DFT results

crystal & symmetry & system & theory & remark & result \\
\hline
Hf$_{3}$Zr$_{3}$CoIn$_{2}$ & P$\bar{6}$2m, hexagonal & - & r²SCAN & - & D(E) averaged from about 0.4 eV below to about 0.4 eV above E$_{F}$ 0.963 states/eV per atom; ΔE$_{mix}$ vs. P$\bar{6}$2m Zr$_{6}$CoIn$_{2}$ and P$\bar{6}$2m Hf$_{6}$CoIn$_{2}$ 32.19 meV atom⁻¹ \\
Mo$_{10}$Si$_{5}$P & C2, monoclinic & Si$_{\mathrm{Mo}}^{×}$ (6-fold site), supercell of 32 atoms & PBEsol & - & D(E) averaged from about 0.4 eV below to about 0.4 eV above E$_{F}$ 0.705 states/eV per atom \\
BaAlSiF & P4/nmm & (100) surface, 12.6 Å film & SCAN+rVV10 & doubtful: it includes the strain energy of another functional's geometry & surface energy 0.9 J/m^2 \\
ZrSi2C3 & Cm & - & HSE06 & - & computed electronic band gap 1.1 eV \\
La$_{3}$Au$_{2}$Si$_{4}$ & C2/m, monoclinic & - & PBEsol & - & average volume per atom 22 A^3/atom \\
ordered CdS$_{0.2}$Te$_{0.8}$ & R3m, rhombohedral & - & HSEsol & - & computed electronic band gap 1.0 eV \\
HfPd$_{5}$Cu$_{2}$ & I4/mmm, tetragonal & - & PET-OMat-S (machine-learned potential) & - & elastic tensor component C$_{44}$ 99.51 GPa; Voigt-Reuss-Hill Poisson ratio ν$_{VRH}$ 0.329; polycrystalline longitudinal sound velocity 4.583 km s⁻¹; polycrystalline transverse sound velocity 2.313 km s⁻¹; Debye temperature from elastic wave velocities 313.9 K \\
Ni$_{8}$N & Fm$\bar{3}$m, cubic & - & HISS & - & total magnetic moment per atom 0.6 μB per atom \\
SnPtS$_{3}$Te & Cm, monoclinic & - & SOGGA11 & - & D(E) averaged from about 0.4 eV below to about 0.4 eV above E$_{F}$ 0.123 states/eV per atom \\
Cd$_{6}$ZnSTe$_{6}$ & P1, triclinic & Ga$_{\mathrm{Cd}}$ (site 3 of 6), 1 in every 12 substituted & PBEsol & - & substitution energy E$_{sub}$ 0.9 eV \\
Sr$_{5}$Ca$_{2}$ & C2/c, monoclinic & - & WC & doubtful: it includes the strain energy of another functional's geometry & ΔE$_{f}$ 0.0 eV atom⁻¹ \\
SrZnC$_{2}$N$_{4}$ & P2$_{1}$/m, monoclinic & V$_{\mathrm{Zn}}^{×}$, 32-atom supercell, elemental reference states & rVV10 & doubtful: it includes the strain energy of another functional's geometry & formation energy 4.4 eV \\
YAuSi & Cmc2$_{1}$, orthorhombic & - & PET-OMAD-S (machine-learned potential) & - & B$_{0}$ 95 GPa \\
ScMnRuSi2 & I-4m2 & neutral Si-on-Sc antisite, 25-atom cell, from the pure elements & r²SCAN & - & formation energy 4.5 eV \\
Ca$_{4}$Ir & I4$_{1}$/amd, tetragonal & Ru$_{\mathrm{Ir}}$, 1 in every 6 substituted & PBEsol & - & D(E) averaged from about 0.4 eV below to about 0.4 eV above E$_{F}$ 0.599 states/eV per atom \\
InGa4Bi & P6/mmm & (11-20) surface, 4.7 Å film & PBEsol & doubtful & work function Φ 4.3 eV \\
Ba$_{6}$NiCu & P$\bar{3}$1c, trigonal & - & PBEsol & - & ΔE$_{f}$ 0.0 eV atom⁻¹ \\
BaMgAuGa$_{2}$ (100) surface & Imm2, orthorhombic & 4.5 Å thick & HISS+SOC & doubtful: it includes the strain energy of another functional's geometry & surface energy 0.7 J/m^2 \\
In2Al2NP3 & P3m1 & (11-20) surface, 7.7 Å film & r²SCAN & - & mean nearest-neighbor separation 2.249 angstrom; vertical distance between the film's topmost and bottommost nuclei 6.836 angstrom; min. internuclear distance 2.058 angstrom \\
AgCu$_{3}$Al$_{12}$ & Fmmm, orthorhombic & Li$_{\mathrm{Cu}}$ (next to 4 Ag and 8 Al), 1 in every 6 substituted & LDA & - & D(E) averaged from about 0.4 eV below to about 0.4 eV above E$_{F}$ 0.293 states/eV per atom \\
Sr$_{2}$Bi$_{3}$ & Pnna, orthorhombic & - & SCAN+rVV10 & - & D(E) averaged from about 0.4 eV below to about 0.4 eV above E$_{F}$ 0.350 states/eV per atom \\
LaScVAsO$_{8}$ & I$\bar{4}$m2, tetragonal & - & PBEsol+U & - & average volume per atom 13 A^3/atom \\
Pd12InSb3 & P4/mmm & neutral In-on-Pd antisite (site 4 of 5), 32-atom cell & r²SCAN & - & D(E) averaged from about 0.4 eV below to about 0.4 eV above E$_{F}$ 0.506 states/eV per atom \\
Hf2Cu3Ga & Fmmm & Ag substituting for Cu (site 1 of 2), 8.33% Ag & r²SCAN+SOC & - & D(E) averaged from about 0.4 eV below to about 0.4 eV above E$_{F}$ 0.642 states/eV per atom \\
TiNb$_{2}$Sb & P4$_{2}$/mmc, tetragonal & Pb$_{\mathrm{Sb}}$, 1 in every 8 substituted & PBEsol & - & D(E) averaged from about 0.4 eV below to about 0.4 eV above E$_{F}$ 1.096 states/eV per atom \\
Sr3Al3SiGeNbO14 & P3 & - & PBEsol & - & median photon energy hν for optical transitions 9.795 eV; ΔE$_{mix}$ vs. P321 Sr$_{3}$Al$_{3}$Ge$_{2}$NbO$_{14}$ and P321 Sr$_{3}$Al$_{3}$Si$_{2}$NbO$_{14}$ 0.291 meV atom⁻¹ \\
KNaPH & P3m1 & (11-20) surface, 12.4 Å film & LDA & - & conduction band minimum below the vacuum level 2.0 eV \\
Zn$_{2}$TiO$_{4}$ & Imma, orthorhombic & V$_{\mathrm{Ti}}^{×}$, 28-atom supercell, elemental reference states & PBEsol & - & formation energy 13.5 eV \\
BaPt$_{2}$Cd$_{4}$ & P4$_{2}$/mnm, tetragonal & Hg$_{\mathrm{Cd}}$, 1 in every 16 substituted & r²SCAN+D3(BJ) & - & substitution energy E$_{sub}$ 0.2 eV \\
Mg$_{2}$Au$_{4}$AgZn & P4/mmm, tetragonal & - & r²SCAN & - & D(E) averaged from about 0.4 eV below to about 0.4 eV above E$_{F}$ 0.260 states/eV per atom \\
Au$_{5}$Cu (10$\bar{1}$0) surface & P$\bar{6}$2m, hexagonal & 4.2 Å thick & PET-OMat-S (machine-learned potential) & - & surface energy 0.9 J/m^2 \\
Ca$_{2}$SiTe$_{4}$ & Cmmm, orthorhombic & - & HSE06 & doubtful: it includes the strain energy of another functional's geometry & ΔE$_{f}$ -0.9 eV atom⁻¹ \\